Calculated properties

crystal & system & functional & VBM depth below vacuum [eV] \\
\hline
calcium molybdate & (001)-oriented film, approximately 8 Å thick, with Se on the outermost O sites & PBEsol & 5.74 \\